(10-11) NiFe5O8 surface in R-3m, no. 166, terminated by Fe over Fe and 4 O and, on the other side, terminated by Fe over 4 O | r2SCAN meta-GGA | surface energy averaged over both terminations: 1.62 J/m2 | isotropic part of the mean tensile surface stress: -1.7 N/m
V6MnGa in Pm-3, (100) surface, ending in half a plane of V over V2Mn and, on the other side, ending in half a plane of V over V2Ga | r2SCAN meta-GGA | surface energy averaged over both terminations: 2.59 J/m2 | isotropic part of the mean tensile surface stress: 1.3 N/m
(100) WRu3 surface in Pm-3m, no. 221, terminated by WRu over 2 Ru and, on the other side, terminated by 2 Ru over WRu | r2SCAN meta-GGA | surface energy averaged over both terminations: 3.31 J/m2 | isotropic part of the mean tensile surface stress: 3.3 N/m
(110) ZnIn4Ga surface in I422, no. 97, terminated by half a plane of In over In | r2SCAN meta-GGA | surface energy averaged over both terminations: 0.45 J/m2 | isotropic part of the mean tensile surface stress: 0.8 N/m
CaMg2Ga2N4 in Cm, (100) surface, ending in half a plane of Ca over N | r2SCAN meta-GGA | surface energy averaged over both terminations: 1.62 J/m2 | isotropic part of the mean tensile surface stress: 1.1 N/m
Sr5V3O12(O2) in P6_3/m, no. 176, (0001) slab, terminated by half a plane of Sr over 3 O and Sr3V3O6 and, on the other side, terminated by O over half a plane of Sr and 3 O | r2SCAN meta-GGA | surface energy averaged over both terminations: 0.70 J/m2 | isotropic part of the mean tensile surface stress: 0.5 N/m
LaZnIn5 in P4/mmm, (001) surface, ending in 2 In over Zn and, on the other side, ending in LaIn over 2 In | r2SCAN meta-GGA | surface energy averaged over both terminations: 0.73 J/m2 | isotropic part of the mean tensile surface stress: 1.4 N/m
(103) T′-La2PdO4 surface, terminated by O over O and La and, on the other side, terminated by O over La | r2SCAN meta-GGA | surface energy averaged over both terminations: 1.10 J/m2 | isotropic part of the mean tensile surface stress: 1.3 N/m